Calculated properties

According to r2SCAN meta-GGA, orthorhombic tantalum phosphide (TaP) (Fdd2) has a highest phonon frequency at q = 0 for the cell used in the calculation of 412.2 cm-1.
At the DFT (PBEsol) level, the orthorhombic MoTiSi2(100) surface (Pmn21) (film 3.9 angstroms in thickness) shows a mean nearest-neighbour (NN) spacing of 2.497 angstrom, a height difference between the highest and lowest nuclei in the film of 2.292 angstrom and a minimum atomic pair distance r_min of 2.489 angstrom.